formula & theory & remark & reaction energy (each species adsorbed separately) [eV] \\
\hline
bond scission of adsorbed CH$_2$CH$_2$I that gives CH$_2$CHI* and H* on iridium (111) & RPBE//rev-vdW-DF2 & not checked against measurements & 0.19 \\